Simulation summary

Formula	Symmetry	System	Functional	Remark	Result
InP	P4/nmm, no. 129	2D sheet, 1 monolayer	PBE+D3(BJ)	doubtful	density of states at the Fermi energy 0.138 states/eV per atom
Al2CuRu	P4/mmm, no. 123	-	PBEsol+SOC	-	density of states at the Fermi energy 0.315 states/eV per atom; mean magnitude of the group velocity on the Fermi surface 6.418 10⁵ m/s